Sr2Mg2Sb3 in C2/m by DFT-HSE06 → theoretical bandgap energy 0.78 eV
Ta4Pd2N in Fd-3m by DFT-r2SCAN → imaginary dielectric function ε2 (interband only) at 0.5 eV 69, imaginary dielectric function ε2 (interband only) at 0.75 eV 50, imaginary dielectric function ε2 (interband only) at 1 eV 37, imaginary dielectric function ε2 (interband only) at 1.25 eV 31, imaginary dielectric function ε2 (interband only) at 1.5 eV 29, imaginary dielectric function ε2 (interband only) at 2 eV 24
TiTaMnCo in F-43m by DFT-r2SCAN → unscreened free-carrier plasma energy ħω_p 3.87 eV, lowest plasmon frequency 10.43 eV, opaque-surface solar absorptance α_sol 45 %, luminous transmittance of a 10 nm thick film 15 %, mean imaginary dielectric constant ε₂ due to interband transitions at wavelengths of 800 to 2500 nm 23
Ba3MgRe2O9 in P-3m1 by DFT-HSE06 → theoretical min. direct gap 1.21 eV
Pd2Cu5Ag in I4/mmm by DFT-r2SCAN → average QTAIM charge of Pd -0.36 e, average QTAIM charge of Cu 0.15 e, average QTAIM charge of Ag -0.04 e
CuP2Se in Pbca by r2SCAN+rVV10 → pressure derivative of the band gap -31.3 meV/GPa, theoretical ∂Eg/∂(ln V) 1.35 eV, theoretical hydrostatic deformation potential of the lowest direct gap (dE/d ln V) 1.46 eV, modulus of hydrostatic compression 43.2 GPa
Rb2USi3O9 in P63/m by DFT-HSE06 → maximum magnitude of the atomic-sphere moment μ(U) 1.69 μ_B
Y2Zn4Al3 in Cmce by DFT-r2SCAN → width of the energy range where the principal components of Re ε differ in sign 0.00 eV, mean imaginary dielectric constant ε₂ due to interband transitions at wavelengths of 800 to 2500 nm 48
Y2RuIrGa4 in Amm2 by DFT-r2SCAN → formation energy from the elements -0.71 eV per atom
Li2UHf2Se6 in C2/m by DFT-r2SCAN → average QTAIM charge of Li 0.91 e, average QTAIM charge of U 1.80 e, average QTAIM charge of Hf 1.98 e, average QTAIM charge of Se -1.26 e
Li2TaNbO6 in P4mm by r2SCAN shifted to the HSE06 gap → refractive index extrapolated to infinite wavelength 1.99, high-frequency dielectric constant 3.96, real refractive index (589 nm) 2.04, Δn (long-wavelength limit) 0.021, birefringence at 589 nm 0.016, Abbe's number 28
CePtAl2 in Cmcm by DFT-r2SCAN → largest sphere-integrated spin magnetic moment 1.00 μ_B
K3SbO3 in P213 by r2SCAN shifted to the HSE06 gap → direct absorption onset at α = 10 μm⁻¹ 4.44 eV, absorption coefficient at 589 nm from direct transitions 0.00 per μm, theoretical maximum power conversion efficiency of a 0.5 μm thick solar cell from direct absorption 0.0 %
Tl2OsBr2Cl4 in C2/m by r2SCAN+rVV10 → shortest Os–Cl bond length 2.30 angstrom, shortest Os–Br bond length 2.50 angstrom, shortest Tl–Cl bond length 3.34 angstrom
C10H6Cd2O10 in C2/c by DFT-HSE06 → theoretical min. direct gap 4.04 eV, theoretical Eg (with SOC) 4.02 eV
MgNi2Cl6 in C2/m by DFT-HSE06 → maximum magnitude of the atomic-sphere moment μ(Ni) 1.68 μ_B, maximum magnitude of the atomic-sphere moment μ(Cl) 0.14 μ_B